Computed values

Within DFT (r2SCAN), Sn₄Ti₆Sc in #166 is found to have an enthalpy of formation of -0.46 eV atom⁻¹.